First-principles data

rev-vdW-DF2 predicts that the band of the O-H stretch of OH bonded to Si (one mode per cell) at the reacting site before the step O-H* + SiMe3(NMe2) → O-SiMe3* + HNMe2 on α-cristobalite SiO$_2$(101) surface with 2.4 trimethylsiloxy and 2.4 OH groups per nm² (1.6 nm² supercell) (remark: one of several forms of this termination) has an average bond length for the stretching mode of 0.974 Å.
r²SCAN+rVV10 gives the band of the N-H stretch of hydrogen-bonded NH2 bonded to Si (the lower in wavenumber of 2 such; one mode per cell) at the reacting site before the step N-H* + N-Hf(NH2)3* → (N)2Hf(NH2)2* + NH3 (earlier: HfCl4 binds at N-H and loses Cl as HCl, then NH3 replaces the grafted group's Cl with NH2, releasing HCl (three times)) on β-Si$_3$N$_4$(0001) with 6.0 NH$_2$/nm² and 6.0 NH/nm² (1.5 nm² supercell) an average bond length for the stretching mode of 1.026 Å, a k$_∥$ (Cartesian, interatomic, along the bond) of 35.9 eV/Å² and a length of the H···N hydrogen bond of 2.01 Å.
r²SCAN+rVV10 gives the band of the Si-O stretch of OH bonded to Si (5 modes per cell) at the reacting site before the step O-H* + SiMe3(NMe2) → O-SiMe3* + HNMe2 on Si(111), with one OH on each top Si atom (1.2 nm² cell) (remark: an idealized termination) an average bond length for the stretching mode of 1.672 Å and a k$_∥$ (Cartesian, interatomic, along the bond) of 22.8 eV/Å².